DFT results

B2O6S (space group I-42d) by r2SCAN (remark: without LO-TO splitting) -> top zone-centre optical mode 1278 cm-1